DFT results

transition-state theory on rev-vdW-DF2//r²SCAN+rVV10 predicts that the reaction [C2H2N3]* + Ru(EtCp)2 → EtCp* + [C2H2N3]Ru(EtCp) (Ru(EtCp)2 = bis(ethylcyclopentadienyl)ruthenium) at a full inhibitor layer of 1,2,4-triazole (bound by triazole + OH* → C2H2N3* + H2O; 3.4 per nm²) on a-SiO₂ with a surface OH coverage of 4.1 per nm² (supercell area 1.45 nm², p_gas = 10 Pa) (remark: not checked against measurements; a higher saddle may lie on the way; from a constrained structure, not a true saddle; one patch of a glass that a learned potential made; the by-product is still bonded; the slab has a lower form; with estimated vibrations) has a log10(r_net / s⁻¹) per site at 150 °C, competing reactions neglected of -32.8, a log10(r_net / s⁻¹) per site at 250 °C, competing reactions neglected of -27.2 and a log10(r_net / s⁻¹) per site at 350 °C, competing reactions neglected of -23.3. ωB97M-V//ωB97X-D3(BJ) gives the gas-phase dissociation NEtMe2⁺ → (CH3)2NCHCH3⁺ + H (parent molecule: ethyldimethylamine) (remark: not checked against measurements) an E_diss at 0 K of 1.34 eV. RPBE on r²SCAN+rVV10 geometries gives one Cu atom on suspended single-layer 1H-MoS₂ containing one Mo vacancy (remark: not checked against measurements; the saddle is unconfirmed; leaving the opening costs more; this method shows no barrier at that structure) a permeation barrier across the sheet, referenced to the lowest-energy site of -0.05 eV. ωB97M-V//ωB97X-D3(BJ) predicts that the dissociation of gaseous SnFI⁺ into SnF and I⁺ (remark: not checked against measurements) has an E_diss at 0 K of 3.90 eV. r²SCAN+rVV10 predicts that a loss peak (mostly the Ge-H stretch of GeH bonded to three Ge) in the infrared difference spectrum (after less before, reacting groups only, field normal to the surface, 20 cm-1 line width) of the step O-H* + HfCl4 → O-HfCl3* + HCl on Ge(100)-(2×1) with coadsorbed OH and H (one pair per dimer, all OH along one edge of the dimer row) (cell area 1.3 nm²) (remark: not checked against measurements; this method's intensities are noisy on Si and Ge, and weak ones by twofold or more; the product may have lower forms) has an IR intensity loss per cell (equivalent single line of the same peak height) of 68 km/mol. a collision-limit estimate on PBE0-D3(BJ) gives the gas-phase reaction Al(nPr)3 → Al(nPr)2 + nPr (remark: not checked against measurements) an upper-bound log10 k(p→∞) at 200 °C, with k in s⁻¹ of -13.1, an upper-bound log10 k(p→∞) at 300 °C, with k in s⁻¹ of -7.1 and an upper-bound log10 k(p→∞) at 400 °C, with k in s⁻¹ of -2.9. r²SCAN+rVV10 predicts that an isolated Zr atom on unsupported graphene with a divacancy whose rim has 4 C sites occupied by O (remark: this method missed its lab check; a lower state that displaces an atom of the sheet isn't counted) has a binding energy at the most stable site, relative to the free atom (positive = bound) of 5.55 eV, an adsorption energy at the most stable site relative to bulk Zr, negative if more stable than the bulk of 0.41 eV and an energy at the global minimum site vs. adatom on the pristine sheet of -3.68 eV. r2SCAN gives oxygen vacancy (V_O) in amorphous indium gallium oxide with In:Ga = 1:2 (sample #8 (180 atoms), Fermi level at the CBM, relative to ½O₂) (remark: a learned potential made the glass; not checked against measurements; corrected for the glass's own relaxation; a lower path may be missing) a formation plus migration energy for long-range diffusion, from the lowest-energy site, charge state +2 of 3.82 eV. transition-state theory on HSE06-D3(BJ)//r²SCAN+rVV10 gives the reaction SiHCl3(g) → SiCl3* + H* (dissociative adsorption) at the two atoms of one dimer (bare Si and bare Si) on clean Si(001)-2×1 (2.36 nm² cell) (remark: r2SCAN+rVV10 missed its lab check on barriers) a log₁₀ of the rate of crossing the barrier from the gas, per free site, in s⁻¹, at p = 1 Torr and T = 400 °C of 2.6, a log₁₀ of the rate of crossing the barrier from the gas, per free site, in s⁻¹, at p = 1 Torr and T = 600 °C of 2.3, a log₁₀ of the rate of crossing the barrier from the gas, per free site, in s⁻¹, at p = 1 Torr and T = 800 °C of 2.2, a log₁₀ of the rate of crossing the barrier from the gas, per free site, in s⁻¹, at p = 1 Torr and T = 1000 °C of 2.2, a log10 of the rate constant in s⁻¹ from the adsorbed state at 400 °C of 9.9 and a log10 of the rate constant in s⁻¹ from the adsorbed state at 600 °C of 10.4. r²SCAN on r²SCAN+rVV10 geometries gives 2H-stacked WSe₂ (P63/mmc) in which arsenic substitutes for 1% of the selenium atoms (impurity density 3.2×10²⁰ cm⁻³) (bulk layered host at its undoped r2SCAN+rVV10 lattice constants, regularly spaced neutral dopants, without spin-orbit effects) (remark: not checked against measurements) a VBM shift upon doping, with host-core alignment of 0.043 eV, a Bloch spectral weight of the VB edge of 96 %, a fraction of the valence band edge state on arsenic of 1.7 %, a CBM shift upon doping, with host-core alignment of 0.015 eV, a retained spectral weight at the conduction band minimum (CBM) of 99 % and an As character at the bottom of the conduction band of 0.1 %. DLPNO-CCSD(T)/CBS//B3LYP-D4 plus ωB97M-V/SMD solvation predicts that the aqueous SiH(SiH₃)₂-H + HF₂⁻ reaction (Si-H cleavage, Si cluster model) (3 additional explicit H₂O, etchant at 1 mol L⁻¹, associative reaction path) (remark: this method missed its lab check) has a maximum Gibbs energy rise from the reactants or any minimum to a later transition state at 25 °C of 87.4 kJ/mol and a log10 of the per-bond transition state theory rate in s⁻¹ at 25 °C in 1 M etchant of -2.5. LAK on r²SCAN geometries predicts that a Zn atom (neighbours O at 1.93, 1.99, 2.01 and 2.12 Å; H at 1.68 Å; nearest metal In at 3.06 Å; 1.68 Å from the defect) at interstitial H (charge 0; as H on metal; nearest metals Zn at 1.7 Å, Ga at 2.5 Å, In at 2.8 Å, Ga at 2.9 Å and In at 2.9 Å) in amorphous In-Ga-Zn oxide (In:Ga:Zn = 3:2:1) (remark: a learned potential made the glass; the isotropic part lacks core polarization; this form is never the stable one in HSE06) has an A_iso(⁶⁷Zn) of -66.1 MHz, a ⁶⁷Zn hyperfine tensor eigenvalue closest to zero of -43.4 MHz, a principal ⁶⁷Zn hyperfine coupling constant of intermediate magnitude of -64.6 MHz and a ⁶⁷Zn hyperfine principal value (largest in magnitude) of -90.2 MHz.